r2SCAN run on LiCo5S8 (F-43m), anion: S finished: reaction energy for hydrolysis to H2S = -0.09 eV per H₂O